First-principles data

self-trapped holes (peroxide, charge state +2) in amorphous In-Ga-O (In:Ga = 2:1), on atoms at most a few Å from an O site at the VB maximum, starting In–O bond distances 2.06/2.10/2.28 Å
functional: HSE06 (relaxed in HSE06)
remark: a learned potential made the glass; not checked against measurements, and a related check on crystals missed; one site in one model
defect correlation energy U_eff: -0.47 eV

aqueous-phase reaction Si(SiH3)(SnH3)(OH)-SiH3 + OH⁻ (Si–Si cleavage, SiGeSn cluster model), microsolvated by 3 extra waters, 1 mol/L etchant, associative route
functional: ωB97M-V/C-PCM//B3LYP-D4
remark: this method missed its lab check
maximum Gibbs energy rise from the reactants or any minimum to a later transition state at 25 °C: 50.4 kJ/mol
log10 k (Eyring, per bond, k in s⁻¹, 25 °C, 1 M etchant): 4.0

zinc-blende SiC, O_C–V_Si complex, 3C polytype, charge -1, spin 1/2, about Cs symmetry, nucleus: C with 4 Si at 1.88 to 1.91 Å, 2.93 Å from the atom with the most spin
functional: HSE06
¹³C isotropic hyperfine parameter a_iso: 15.7 MHz
dipolar part of the ¹³C hyperfine interaction, (A∥ − A_iso)/2: 3.40 MHz
site spin magnetisation (Voronoi-cell integration): 0.031 electrons
PAW-sphere s spin population of the atom: 0.003 electrons
p-projected spin magnetization within the atom's PAW sphere: 0.017 electrons

ZnInGaO4 (R3m, No. 160), P_Zn center, Δμ_i = 0 for all elements, relative to the elemental phases
functional: r²SCAN with HSE06 band edges
remark: an unsure finite-size correction; not checked against measurements
defect formation energy at mid-gap: -3.97 eV
q minimizing the formation energy E_f(q) at E_F = E_g/2 above the VBM: 3 e

the reaction TiCpCl3* + H* → TiCl3* + CpH* on Si-terminated C54-TiSi2(111)
functional: harmonic transition-state theory on RPBE//rev-vdW-DF2
remark: the path may rise further; only an estimate, as no saddle converged
log10 of the forward rate constant in site⁻¹ s⁻¹ at 200 °C and unit coverages: -15.4
log10 of the forward rate constant in site⁻¹ s⁻¹ at 300 °C and unit coverages: -10.5
log10 of the forward rate constant in site⁻¹ s⁻¹ at 400 °C and unit coverages: -7.1
base-10 logarithm of the per-site reverse rate constant in s⁻¹ at 300 °C and unit coverages: -4.2

cuprite Cu2O, Li_i center, ground-state configuration along the migration path
functional: DD-r²SCAN
remark: not checked against measurements
lowest principal value of the elastic dipole tensor for q = +1, E_F = E_VBM (positive = expansive): -5.9 eV
middle eigenvalue of the elastic dipole tensor, charge state +1, E_F at the valence band maximum (positive for lattice expansion): -5.1 eV
P_1 in the +1 charge state for E_F = E_v (elastic dipole principal values ordered P_1 ≥ P_2 ≥ P_3, positive for dilatation of the crystal): -3.4 eV

cubic SrTiO3 (Pm-3m), interstitial Cu
functional: HSE06
remark: a further charge may be stable; a lower state may be missing; this method missed its lab check
q_max (stable charge states): 3 e
lowest stable charge state: 0.00 e

CHCHCHCHCHC(a) → CHCCHCHCHC(a) + H(a) on the (110) face of CsCl-prototype RuSi terminated by both Ru and Si
functional: harmonic transition-state theory on rev-vdW-DF2
remark: this method missed its lab check on barriers; the barrier may be too low, as DFT didn't follow the whole path
log10(k_f/s⁻¹) at 200 °C: 4.9
log10(k_f/s⁻¹) at 300 °C: 6.4
log10(k_f/s⁻¹) at 400 °C: 7.5
base-10 logarithm of the per-site reverse rate constant in s⁻¹ at 300 °C and unit coverages: 5.7

β-Si3N4(0001) (NH2: 6.0 nm⁻², NH: 6.0 nm⁻²), band of the bend of NH bonded to Hf and Si (one mode per cell) at the reacting site after the step N-H* + Hf(NEtMe)4 → N-Hf(NEtMe)3* + HNEtMe, cell covering 1.5 square nanometres
functional: r²SCAN+rVV10
remark: the product may have lower forms
contrib. of named motion to band: 60 %

an O vacancy near the interface of amorphous Al2O3 on amorphous InGa3Zn2O8, 3.9 Å into the amorphous InGa3Zn2O8 from interface 2, at a site bonded to 2 Ga + 1 Zn, Fermi level at the VBM of amorphous InGa3Zn2O8, against O2 molecules
functional: HSE06
remark: one site in one model; a lower structure may be missing; not checked against measurements
formation energy of the defect with charge q = +2: -1.53 eV

AsH3 on hydroxylated anatase TiO2(001) with 4.7 terminal OH per nm², adsorbed as the whole molecule, 0.78 per square nanometre
functional: r²SCAN+rVV10
remark: the real surface's reconstruction is left out
shortest nonbonded distance from As of the adsorbed species to H of the substrate surface: 2.40 angstrom
largest As-H bond length change upon adsorption: -0.009 angstrom

amorphous mixed oxide of indium, gallium and zinc in the atomic proportions 2:2:1, O atom (bonded to 2 In, 1 Ga and 1 Zn; 3.23 Å from the defect) at interstitial H (charge -1; as a hydroxyl; nearest metals In at 2.5 Å, In at 2.7 Å, Ga at 2.8 Å, In at 2.8 Å and In at 2.9 Å)
functional: r2SCAN
remark: such values missed their lab check; a learned potential made the glass; metals trap two of the electrons, and in HSE06 such forms are almost never as stable as charge +1
¹⁷O quadrupolar coupling constant C_Q: 2.57 MHz
quadrupolar asymmetry: 0.61

AuTe2I (Pmma, No. 51), relaxed using the r2SCAN functional, b the shortest axis and a the longest
functional: r²SCAN + Boltzmann transport with a constant mean free path
remark: this method missed its lab check; without dispersion, so weakly bound layers or chains may lie too far apart; its Fermi surface is small, so slight doping could change this greatly; so anisotropic that a polycrystal's value can lie far from the mean
low-field ordinary Hall constant at 295 K for a field applied along the a direction (positive if hole-like): 94.3 ×10⁻¹⁰ m³/C
ordinary low-field Hall coefficient R_H for B ∥ b at 295 K (negative for electrons): -442 ×10⁻¹⁰ m³/C
weak-field ordinary Hall constant at 295 K for a c-axis field (positive if hole-like): -103 ×10⁻¹⁰ m³/C
295 K ordinary Hall coeff. (low field, avg. over directions, − for electrons, + for holes): -150 ×10⁻¹⁰ m³/C

reaction Ti(CH3CH(CH3)O)(CH3C(CH3)O)* → Ti(CH3CH(CH3)O)* + CH3C(CH3)O* on Al-terminated Al3Ti(110)
functional: RPBE//rev-vdW-DF2
remark: this method puts whole depositions too far uphill; the program warned about an electronic state
reaction energy with each species adsorbed separately: 0.85 eV

Rh Σ5 (001) twist GB (fcc) with Mo, solute concentration at the boundary of 1 atom/0.72 nm²
functional: RPBE
remark: only its sign in r2SCAN was checked against measurements
Rice-Wang ΔW_sep per solute, most favorable free-surface site on either side of the fracture (< 0 embrittling): -0.19 eV

Zn/W co-substituted wurtzite GaN with cation-site fractions of 25% Zn and 8.33% W, relaxed lattice parameters and positions (zero stress), one Ga32Zn12W4N48 SQS, no configurational averaging
functional: r²SCAN+rVV10
mass density ρ: 6.523 g/cc